When CCHCHCHC adsorbed on Mo(110) is calculated with rev-vdW-DF2, the shortest C–Mo bond length between adsorbate and surface is 2.03 Å, the longest intra-adsorbate C-C bond length is 1.44 Å and the C–H bond length in the adsorbate is 1.10 Å.